Calculated properties

When the gas-phase reaction SeEt2 → SeHEt + C2H4 is calculated with PBE0-D3(BJ), the magnitude of the transition state's imaginary frequency is 856 cm-1, the C-H distance in the transition state (breaking bond) is 1.321 Å, the Se-C distance in the transition state (breaking bond) is 2.681 Å and the Se-H distance in the transition state (forming bond) is 1.779 Å. We ran PBE0-D3(BJ) on the gas-phase reaction Ga(OMe)3 + H2S → Ga(OMe)2(SH) + MeOH and found that its magnitude of the transition state's imaginary frequency is 480 cm-1, its S-H distance in the transition state (breaking bond) is 1.480 Å, its Ga-O distance in the transition state (breaking bond) is 1.868 Å, its O-H distance in the transition state (forming bond) is 1.466 Å and its Ga-S distance in the transition state (forming bond) is 2.487 Å. We ran PBE0-D3(BJ) on the gas-phase reaction Al(N(CH3)2)2(dmap) → Al(CH3N(CH2)CH2CH(CH3)O)(N(CH3)2) + HN(CH3)2 (dmap: 1-dimethylamino-2-propoxide) and found that its magnitude of the transition state's imaginary frequency is 465 cm-1, its C-H distance in the transition state (breaking bond) is 1.69 Å, its Al-N distance in the transition state (breaking bond) is 1.959 Å and its N-H distance in the transition state (forming bond) is 1.151 Å. When the gas-phase reaction Mo(O)Et4 → Mo(O)HEt3 + C2H4 is calculated with ωB97M-V, the magnitude of the transition state's imaginary frequency is 453 cm-1, the C-H distance in the transition state (breaking bond) is 1.709 Å, the Mo-C distance in the transition state (breaking bond) is 2.550 Å and the Mo-H distance in the transition state (forming bond) is 1.721 Å. When the gas-phase reaction Ni(dmamp)2 + H2O → Ni(OH)(dmamp) + Hdmamp (dmamp: 1-dimethylamino-2-methyl-2-propoxo) is calculated with PBE0-D3(BJ) (remark: a ground state's spin is unsure), the magnitude of the transition state's imaginary frequency is 259 cm-1, the O-H distance in the transition state (breaking bond) is 1.342 Å, the Ni-O distance in the transition state (breaking bond) is 2.152 Å, the O-H distance in the transition state (forming bond) is 1.096 Å and the Ni-O distance in the transition state (forming bond) is 2.108 Å. When the gas-phase reaction Sb(OEt)3 + NH3 → Sb(NH2)(OEt)2 + EtOH is calculated with PBE0-D3(BJ), the magnitude of the transition state's imaginary frequency is 280 cm-1, the N-H distance in the transition state (breaking bond) is 1.466 Å, the Sb-O distance in the transition state (breaking bond) is 2.235 Å, the O-H distance in the transition state (forming bond) is 1.073 Å and the Sb-N distance in the transition state (forming bond) is 2.204 Å. We ran ωB97M-V on the gas-phase reaction WBr5 + H2 → WHBr4 + HBr (remark: spin-orbit coupling is treated only roughly) and found that its magnitude of the transition state's imaginary frequency is 316 cm-1, its H-H distance in the transition state (breaking bond) is 0.991 Å, its W-Br distance in the transition state (breaking bond) is 2.807 Å, its Br-H distance in the transition state (forming bond) is 1.678 Å and its W-H distance in the transition state (forming bond) is 1.788 Å. When the gas-phase reaction GaMe2(OiPr) + H2O → GaMe(OH)(OiPr) + CH4 is calculated with PBE0-D3(BJ), the magnitude of the transition state's imaginary frequency is 1364 cm-1, the O-H distance in the transition state (breaking bond) is 1.243 Å, the Ga-C distance in the transition state (breaking bond) is 2.198 Å, the C-H distance in the transition state (forming bond) is 1.420 Å and the Ga-O distance in the transition state (forming bond) is 1.961 Å. When the gas-phase reaction In(tBu)Cl2 → InHCl2 + Me2C=CH2 is calculated with PBE0-D3(BJ), the magnitude of the transition state's imaginary frequency is 1074 cm-1, the C-H distance in the transition state (breaking bond) is 1.660 Å, the In-C distance in the transition state (breaking bond) is 2.291 Å and the In-H distance in the transition state (forming bond) is 1.865 Å. When the gas-phase reaction PH2(NEt2) → PH3 + EtN=CHMe is calculated with PBE0-D3(BJ), the magnitude of the transition state's imaginary frequency is 904 cm-1, the C-H distance in the transition state (breaking bond) is 2.145 Å, the P-N distance in the transition state (breaking bond) is 1.610 Å and the P-H distance in the transition state (forming bond) is 1.429 Å. When the gas-phase reaction BCl2(NMe2) → BHCl2 + MeN=CH2 is calculated with PBE0-D3(BJ), the magnitude of the transition state's imaginary frequency is 472 cm-1, the C-H distance in the transition state (breaking bond) is 1.841 Å, the B-N distance in the transition state (breaking bond) is 1.632 Å and the B-H distance in the transition state (forming bond) is 1.259 Å. When the gas-phase reaction Ti(OiPr)4 → Ti(OH)(OiPr)3 + propene is calculated with PBE0-D3(BJ), the magnitude of the transition state's imaginary frequency is 1425 cm-1, the C-H distance in the transition state (breaking bond) is 1.249 Å, the O-C distance in the transition state (breaking bond) is 2.181 Å and the O-H distance in the transition state (forming bond) is 1.455 Å. When the gas-phase reaction AsH2(OtBu) → AsH2(OH) + Me2C=CH2 is calculated with PBE0-D3(BJ), the magnitude of the transition state's imaginary frequency is 1464 cm-1, the C-H distance in the transition state (breaking bond) is 1.299 Å, the O-C distance in the transition state (breaking bond) is 2.103 Å and the O-H distance in the transition state (forming bond) is 1.327 Å. We ran PBE0-D3(BJ) on the gas-phase reaction SiMe3(tBu) → SiHMe3 + Me2C=CH2 and found that its magnitude of the transition state's imaginary frequency is 682 cm-1, its C-H distance in the transition state (breaking bond) is 1.709 Å, its Si-C distance in the transition state (breaking bond) is 2.355 Å and its Si-H distance in the transition state (forming bond) is 1.635 Å. When the gas-phase reaction ZnH(OiPr) → Zn + iPrOH is calculated with PBE0-D3(BJ), the magnitude of the transition state's imaginary frequency is 1094 cm-1, the Zn-H distance in the transition state (breaking bond) is 1.611 Å, the Zn-O distance in the transition state (breaking bond) is 1.933 Å and the O-H distance in the transition state (forming bond) is 1.671 Å. We ran PBE0-D3(BJ) on the gas-phase reaction V(NEtMe)4 + NH3 → V(NH2)(NEtMe)3 + HNEtMe and found that its magnitude of the transition state's imaginary frequency is 1179 cm-1, its N-H distance in the transition state (breaking bond) is 1.307 Å, its V-N distance in the transition state (breaking bond) is 2.124 Å, its N-H distance in the transition state (forming bond) is 1.247 Å and its V-N distance in the transition state (forming bond) is 2.187 Å. We ran PBE0-D3(BJ) on the gas-phase reaction Ag(NEt2) → AgH + EtN=CHMe and found that its magnitude of the transition state's imaginary frequency is 1033 cm-1, its C-H distance in the transition state (breaking bond) is 1.474 Å, its Ag-N distance in the transition state (breaking bond) is 2.349 Å and its Ag-H distance in the transition state (forming bond) is 1.855 Å. We ran PBE0-D3(BJ) on the gas-phase reaction GeH3(iBu) → GeH4 + Me2C=CH2 and found that its magnitude of the transition state's imaginary frequency is 1086 cm-1, its C-H distance in the transition state (breaking bond) is 1.820 Å, its Ge-C distance in the transition state (breaking bond) is 2.264 Å and its Ge-H distance in the transition state (forming bond) is 1.738 Å. We ran PBE0-D3(BJ) on the gas-phase reaction GaMe2(OiPr) → GaHMe2 + Me2CO and found that its magnitude of the transition state's imaginary frequency is 472 cm-1, its C-H distance in the transition state (breaking bond) is 1.794 Å, its Ga-O distance in the transition state (breaking bond) is 2.059 Å and its Ga-H distance in the transition state (forming bond) is 1.666 Å. We ran PBE0-D3(BJ) on the gas-phase reaction Ir(acac)3 + H2 → IrH(acac)2 + Hacac (acac: acetylacetonato) and found that its magnitude of the transition state's imaginary frequency is 439 cm-1, its H-H distance in the transition state (breaking bond) is 0.765 Å, its Ir-O distance in the transition state (breaking bond) is 2.742 Å, its O-H distance in the transition state (forming bond) is 1.840 Å and its Ir-H distance in the transition state (forming bond) is 2.222 Å. When the gas-phase reaction Ga(OMe)3 → GaH(OMe)2 + HCHO is calculated with PBE0-D3(BJ), the magnitude of the transition state's imaginary frequency is 476 cm-1, the C-H distance in the transition state (breaking bond) is 1.734 Å, the Ga-O distance in the transition state (breaking bond) is 2.065 Å and the Ga-H distance in the transition state (forming bond) is 1.648 Å. When the gas-phase reaction AsH2(OH) → AsH + H2O is calculated with PBE0-D3(BJ), the magnitude of the transition state's imaginary frequency is 1505 cm-1, the As-H distance in the transition state (breaking bond) is 1.660 Å, the As-O distance in the transition state (breaking bond) is 2.054 Å and the O-H distance in the transition state (forming bond) is 1.273 Å. When the gas-phase reaction SiMe3(NEt2) + HF → SiMe3F + HNEt2 is calculated with PBE0-D3(BJ), the magnitude of the transition state's imaginary frequency is 237 cm-1, the F-H distance in the transition state (breaking bond) is 1.404 Å, the Si-N distance in the transition state (breaking bond) is 1.886 Å, the N-H distance in the transition state (forming bond) is 1.091 Å and the Si-F distance in the transition state (forming bond) is 2.276 Å. We ran PBE0-D3(BJ) on the gas-phase reaction AlH2Ph → AlH + C6H6 and found that its magnitude of the transition state's imaginary frequency is 1236 cm-1, its Al-H distance in the transition state (breaking bond) is 1.611 Å, its Al-C distance in the transition state (breaking bond) is 2.110 Å and its C-H distance in the transition state (forming bond) is 1.624 Å.